## tetragonal KIO4 (No. 88)
HSE06 results
total magnetic moment per atom: 0.00 μB/atom

## monoclinic Ag2HgGeTe3S (No. 8)
HSE06 results
total magnetic moment per atom: 0.00 μB/atom

## tetragonal BaNd2ZnO5 (No. 140)
r2SCAN results
remark: 4f moments left out
total magnetic moment per atom: 0.00 μB/atom

## pyrite-type OsSe2
r2SCAN results
total magnetic moment per atom: 0.00 μB/atom

## Y2ZnSi (P21/m)
r2SCAN results
total magnetic moment per atom: 0.15 μB/atom

## Ca3Al2Si2 (Immm)
r2SCAN results
total magnetic moment per atom: 0.00 μB/atom

## orthorhombic BaY2S4 (No. 62)
r2SCAN results
total magnetic moment per atom: 0.00 μB/atom

## rhombohedral CaMnO2 (No. 166)
r2SCAN results
total magnetic moment per atom: 0.00 μB/atom

## cubic CaTb2S4 (No. 227)
r2SCAN results
remark: 4f moments left out
total magnetic moment per atom: 0.00 μB/atom

## orthorhombic Ti3GeO8 (No. 21)
HSE06 results
total magnetic moment per atom: 0.00 μB/atom

## orthorhombic CaTi2SnO6 (No. 26)
r²SCAN+rVV10 results
total magnetic moment per atom: 0.00 μB/atom

## orthorhombic InSe (No. 58)
r²SCAN+rVV10 results
total magnetic moment per atom: 0.00 μB/atom